Computed values

Calculations on tetragonal MoO$_{2}$ (100) on a Ni$_{3}$Sn$_{4}$ (100) substrate with r2SCAN+rVV10 yield a shortest distance across of 1.77 Å and a contact potential of 2.00 eV.
With r2SCAN+rVV10, we obtain for I4/mmm Mn3Ga(001) on Fm-3m MgSe(100) a shortest distance across of 2.85 Å and an interface dipole of 1.34 eV.
Calculations on TiSi$_{2}$ (010) [Fddd] on an Ag$_{2}$SO$_{4}$ (111) substrate with r2SCAN+rVV10 yield a shortest distance across of 1.77 Å and an interface dipole of 0.63 eV.
With r2SCAN+rVV10, we obtain for Pm-3n Nb3Pt(110) on R-3c Al2O3(01-12) a shortest distance across of 2.07 Å and an interface dipole of 1.12 eV.
Calculations on Ta$_{2}$Te$_{3}$ (20-1) on a Sb$_{2}$Te$_{2}$Se (0001) substrate with r2SCAN+rVV10 yield a shortest distance across of 3.51 Å and an interface dipole of 0.15 eV.
With r2SCAN+rVV10, we obtain for W$_{5}$Si$_{3}$ (100) on a HfO$_{2}$ (001) [Pbca] substrate a shortest distance across of 2.07 Å and an interface dipole of -0.03 eV.
Calculations on Ir (100) on a Bi$_{2}$Ti$_{4}$O$_{11}$ (100) substrate with r2SCAN+rVV10 yield a shortest distance across of 2.05 Å and an interface dipole of 1.25 eV.
With r2SCAN+rVV10, we obtain for I4/mcm CoSn2(100) on R-3 SbI3(0001) a shortest distance across of 3.34 Å and an interface dipole of 0.05 eV.
With r2SCAN+rVV10, we obtain for cubic C(100) on top of tetragonal Cu2ZnGeS4(001) a shortest distance across of 1.92 Å.
Calculations on VN (100) on a BiInO$_{3}$ (110) substrate with r2SCAN+rVV10 yield a shortest distance across of 1.94 Å and an interface dipole of 0.27 eV.
Calculations on Fm-3m Fe3Si(110) on Fd-3m La2Zr2O7(110) with r2SCAN+rVV10 yield a shortest distance across of 2.07 Å and an interface dipole of 2.03 eV.
With r2SCAN+rVV10, we obtain for Nb$_{3}$B$_{4}$ (001) on a ZnSe (110) substrate a shortest distance across of 2.63 Å and an interface dipole of -0.32 eV.
Calculations on LaZn (100) on a cubic GeTe (100) substrate with r2SCAN+rVV10 yield a shortest distance across of 2.48 Å and an interface dipole of -0.23 eV.
Calculations on CuAl$_{2}$ (110) on a K$_{2}$Te (111) substrate with r2SCAN+rVV10 yield a shortest distance across of 2.87 Å and an interface dipole of 2.10 eV.
Calculations on MoSi$_{2}$ (001) on a SrSi$_{6}$N$_{8}$ (100) substrate with r2SCAN+rVV10 yield a shortest distance across of 1.75 Å and an interface dipole of 0.03 eV.
With r2SCAN+rVV10, we obtain for P63/mmc V2AlC(0001) on F-43m BAs(110) a shortest distance across of 2.10 Å and an interface dipole of 0.20 eV.
With r2SCAN+rVV10, we obtain for ZrNi$_{3}$ (10-10) on an InGaP$_{2}$ (100) [zincblende (110)] substrate a shortest distance across of 2.11 Å and an interface dipole of 0.20 eV.
With r2SCAN+rVV10, we obtain for P63/mmc Be(10-10) on Pnna GeAsSe(001) a shortest distance across of 2.20 Å and an interface dipole of 0.08 eV.
With r2SCAN+rVV10, we obtain for YPd$_{3}$ (100) on a Cs$_{2}$S$_{3}$ (110) substrate a shortest distance across of 2.28 Å and an interface dipole of 1.68 eV.
With r2SCAN+rVV10, we obtain for YPd$_{3}$ (110) on an InGaP$_{2}$ (100) [zincblende (110)] substrate a shortest distance across of 2.27 Å and an interface dipole of -0.33 eV.
With r2SCAN+rVV10, we obtain for Fm-3m TiN(100) on Pa-3 RuTe2(100) a shortest distance across of 2.92 Å and an interface dipole of -1.75 eV.
With r2SCAN+rVV10, we obtain for Co$_{2}$FeGa (111) on a Na$_{2}$O (111) substrate a shortest distance across of 1.99 Å and an interface dipole of 3.75 eV.
With r2SCAN+rVV10, we obtain for PrMg$_{2}$ (111) on a BaAu$_{2}$O$_{4}$ (100) substrate a shortest distance across of 1.93 Å.
With r2SCAN+rVV10, we obtain for Fe (110) on a ScAlN$_{2}$ (110) [wurtzite (10-10)] substrate a shortest distance across of 1.95 Å and an interface dipole of 2.30 eV.
With r2SCAN+rVV10, we obtain for TiGe$_{2}$ (111) on a hexagonal ZnS (10-10) [4H polytype] substrate a shortest distance across of 2.31 Å and an interface dipole of -0.88 eV.
With r2SCAN+rVV10, we obtain for SiTe$_{2}$ (10-10) on an InN (10-10) substrate a shortest distance across of 1.74 Å and an interface dipole of 0.18 eV.
With r2SCAN+rVV10, we obtain for HoRh (110) on a GaSb (110) substrate a shortest distance across of 2.49 Å and an interface dipole of -0.68 eV.
Calculations on V$_{3}$S (101) on an InNbO$_{4}$ (010) substrate with r2SCAN+rVV10 yield a shortest distance across of 1.93 Å and an interface dipole of 0.16 eV.
With r2SCAN+rVV10, we obtain for Pd$_{16}$S$_{7}$ (110) on a BP (110) substrate a shortest distance across of 1.97 Å and an interface dipole of -0.62 eV.
Calculations on ScSi (111) on an Ag$_{2}$ZnSnS$_{4}$ (103) substrate with r2SCAN+rVV10 yield a shortest distance across of 2.19 Å and an interface dipole of -1.57 eV.
Calculations on cubic C (111) on an YPtSb (110) substrate with r2SCAN+rVV10 yield a shortest distance across of 2.16 Å.
Calculations on Co$_{2}$B (110) on a monoclinic ZrO$_{2}$ (11-1) substrate with r2SCAN+rVV10 yield a shortest distance across of 1.89 Å and an interface dipole of 0.62 eV.